Task: estimate the DFT-HSE06 result for tetragonal Sr3Sc2O5Se (#123).
Answer: computed band gap Eg 4.2 eV

Task: estimate the DFT-r2SCAN result for tetragonal FeCo5 (#123).
Answer: volume per atom 11 Å^3/atom

Task: estimate the DFT-r2SCAN result for orthorhombic Zn2AlO2N (#29).
Answer: volume per atom 11 Å^3/atom

Task: estimate the DFT-r2SCAN result for LiHfGe (P4/nmm).
Answer: formation enthalpy -0.6 eV/atom

Q: What does DFT-r2SCAN give for Zr4Ti3 (P63/m)?
A: The magnetization M is 0.0 μB per atom.

Q: What does DFT-r2SCAN give for orthorhombic Ag2SnSe2S (#36)?
A: The crystal density is 5.46 g/cm3, the formation energy with respect to competing phases is 17 meV atom⁻¹ and the cohesive energy Ec is 3.13 eV/atom.

Q: What does r2SCAN+D4 give for TaSe5 (Cmcm)?
A: The formation enthalpy is -0.4 eV/atom.

Q: What does DFT-r2SCAN give for monoclinic MnSiB (#11)?
A: The shear modulus is 160 GPa and the modulus of elasticity in tension is 382 GPa.